DFT results

| Compound | Symmetry | Case | experimental value | Theory | Remark | Result |
|---|---|---|---|---|---|---|
| ZnCoCr4O8 | F-43m | - | - | r2SCAN+U | - | theoretical electronic band gap 2.91 eV |
| Ca2MgMoH6 | Fm-3m | - | - | r2SCAN | - | theoretical electronic band gap 1.32 eV |
| MgSiO3 post-perovskite | Cmcm | - | - | r2SCAN | - | phonon thermal conductivity κ_ph in the direction where it is highest, from the Boltzmann equation with r2SCAN at room temperature 25.45 W/mK |
| orthorhombic MgB12C2 | - | - | - | HSE06 | - | theoretical electronic band gap 2.94 eV |
| NiV2N3 | P63/mcm | - | - | r2SCAN | - | incompressibility 283 GPa |
| Ti4GeV2O15 | C2/c | - | - | r2SCAN+U | - | cell volume per atom 10.2 A^3/atom |
| Li2BaMg4 | I4/mmm | - | - | r2SCAN, for the best-conducting or the mean polarisation | - | first plasmon energy E_p (best-conducting or mean polarisation) 9.32 eV |
| YNb3O6 | Cm | - | - | HSE06 | - | phonon thermal conductivity in the direction of highest conductivity at room temperature from HSE06 Boltzmann transport calculations 8.44 W/mK |
| HgZnSi2As3P | P1 | - | - | r2SCANh | - | theoretical minimum direct band gap 1.90 eV; theoretical energy gap including spin-orbit interaction 1.83 eV; ρ 5.49 g/cm³; formation energy ΔE_cp relative to the most competing phases 29 meV/atom |
| CsHgSb | Cmcm | - | - | r2SCAN+rVV10 | - | cell volume per atom 43.6 A^3/atom |
| chalcopyrite CuGaTe2 | I-42d | - | Young's modulus 60.4 GPa (chalcopyrite, ultrasound) | r2SCAN+rVV10 | - | modulus of rigidity 28 GPa; modulus of elasticity 73 GPa |
| HgCd5O6 | C2/m | - | - | r2SCAN | without scattering by electrons | κ_ph,a (300 K, r2SCAN BTE) 4.09 W/mK; κ_lat,b (300 K, BTE, r2SCAN) 3.92 W/mK; c-axis lattice thermal conductivity at room temperature from the Boltzmann transport equation with r2SCAN 3.99 W/mK; κ_L (avg., isotopically pure, 300 K, r2SCAN-BTE) 4.04 W/mK; phonon thermal conductivity κ_ph in the direction where it is highest, from the Boltzmann equation with r2SCAN at room temperature 4.20 W/mK |
| V(OH)F | R3m | - | - | r2SCAN+rVV10 | - | ρ 3.44 g/cm³; formation energy ΔE_cp relative to the most competing phases 135 meV/atom; cohesive energy per atom 4.87 eV atom⁻¹ |
| AlNbO3(0001) surface | P-6m2 | - | - | r2SCAN | - | specific surface energy 1.87 J m-2 |
| Rh2O3(II) | - | - | - | TASK | - | theoretical min. direct gap minus E_g (TASK mGGA) 0.00 eV |
| Zr4C3Cl2 | P-3m1 | - | - | r2SCAN | - | second-highest principal plasma energy divided by the highest 1; flat-surface solar absorptance 57 %; visible light transmittance of a film 200 nm thick 1 %; negative of the ratio of the real to the imaginary part of the permittivity at 555 nm 0.00; R at 555 nm 28 %; absolute reflectance anisotropy between polarizations at 555 nm 24 points |
| HgZnTe2 | I-42d | temperature: 900, phases: crystal | - | r2SCAN | - | mean atomic volume of the crystalline phase from first-principles MD at 900 K 32.86 A^3/atom |
| CsRb2TaTe4 | Pnma | - | - | r2SCAN+rVV10 | - | E_f -1.00 eV atom⁻¹ |
| K2ZnMo2O8 | P-4 | - | - | r2SCAN+rVV10 | - | magnetization M 0.00 μ_B/atom |
| BaGe2O5 | Cmce | - | - | HSE06 | - | cell volume per atom 12.3 A^3/atom |
| YCu3S3(11-23) surface | R-3 | - | - | r2SCAN | - | specific surface energy 0.44 J m-2 |
| HfSnO4 | Cmmm | temperature: 300, grain: 20, mass of: Sn, mass: 178.5 | - | Boltzmann equation in the hybrid HSE06, with Sn's mass set to 178.5 | - | HSE06 mean phonon thermal conductivity κ_ph from the Boltzmann transport equation for 20 nm grains at room temperature with the mass of one atomic species altered 10.12 W/mK |
| KTmO2 | P63/mmc | wavelength: 213, thickness: 1200, diameter: 40, bias: 3, gap: HSE06, bands: semilocal | - | HSE06, without spin-orbit coupling | 4f levels left out | theoretical band gap energy E_g of the photodiode material 5.62 eV |
| MgPdAs(105) surface | I4/mmm | - | - | r2SCAN | - | WF 4.42 eV |
| wurtzite ZnO | P63mc | - | electronic permittivity 3.75 (wurtzite) | r2SCAN | - | electronic dielectric constant 4.37; min ω_opt(Γ) 92 cm-1; maximum phonon frequency ω_max at Γ (with NAC) 566 cm-1; mean infrared-active phonon frequency 389 cm-1 |
| CaO2 | I4/mmm | - | - | BSE on r2SCAN | - | oxygen K-edge XANES linear dichroic signal 16.75 Mb; Bethe-Salpeter exciton binding energy E_b of the first O 1s absorption peak 5.0 eV |
| chalcopyrite MgSiP2 | I-42d | - | - | r2SCAN | - | modulus of rigidity 38 GPa; modulus of elasticity 98 GPa |
| Cd2GaF7 | Pnma | - | - | DD-r2SCANH with spin-orbit coupling | - | smallest vertical gap relative to the band gap E_g, both from DD-r2SCANH 0.07 eV |
| Rb3Ag2GaS4 | P21/c | - | - | r2SCAN+rVV10 | - | κ_ph,a (300 K, r2SCAN BTE) 0.45 W/mK; κ_lat,b (300 K, BTE, r2SCAN) 0.40 W/mK; c-axis lattice thermal conductivity at room temperature from the Boltzmann transport equation with r2SCAN 0.47 W/mK; MFP below which phonons contribute 50% of κ_lat at room temperature (r²SCAN, BTE) 14.7 nm; κ_L (avg., isotopically pure, 300 K, r2SCAN-BTE) 0.45 W/mK; four-phonon (4ph) share of scattering among the phonons responsible for heat transport at room temperature from the Peierls–Boltzmann equation in r2SCAN 15.3 % |
| LiIn3AlGeSb3 | P1 | - | - | r2SCAN | - | cell volume per atom 29.3 A^3/atom |
| BaYbHf2O6 | Pmn21 | - | - | r2SCAN | - | ρ 9.25 g/cm³; formation energy ΔE_cp relative to the most competing phases 47 meV/atom; cohesive energy per atom 6.97 eV atom⁻¹ |
| WMoO6 | P21/c | - | - | r2SCAN+U | - | ρ 5.87 g/cm³; formation energy ΔE_cp relative to the most competing phases 3 meV/atom |